Computed values

1. structural model 4 of SiO2 on (001)-oriented Si, Si dangling bond (backed by three O) (charge +1; 4.3 Å into the amorphous SiO2 from the interface; nearest its centre are Si at 0.0 Å, O at 1.6 Å and O at 1.6 Å) in a stack: PBEsol on HSE06 geometries (remark: atoms' shifts narrowly missed their lab check; one small model of the interface) initial-state Si 2p binding-energy shift caused by the defect (one atom 3.3 Å from the defect's centre) 1.62 eV, initial-state O 1s binding-energy shift caused by the defect (one atom 3.5 Å from the defect's centre, the 3rd highest in value of 3 sorts there) 0.62 eV, initial-state O 1s binding-energy shift caused by the defect (one atom 3.5 Å from the defect's centre, the 2nd highest in value of 3 sorts there) 1.19 eV, initial-state O 1s binding-energy shift caused by the defect (one atom 3.5 Å from the defect's centre, the highest in value of 3 sorts there) 1.26 eV, initial-state O 1s binding-energy shift caused by the defect (one atom 3.6 Å from the defect's centre, the lower in value of 2 sorts there) 0.56 eV, initial-state O 1s binding-energy shift caused by the defect (one atom 3.6 Å from the defect's centre, the higher in value of 2 sorts there) 0.63 eV
2. Si3N4 on Si(001), N dangling bond (backed by two Si) with O in place of the N (charge 0; 0.6 Å into the amorphous Si3N4 from the interface; nearest its centre are O at 0.0 Å, Si at 1.6 Å and Si at 1.6 Å) in a stack: PBEsol on HSE06 geometries (remark: atoms' shifts narrowly missed their lab check; one small model of the interface) initial-state Si 2p binding-energy shift caused by the defect (one atom 3.6 Å from the defect's centre) 0.06 eV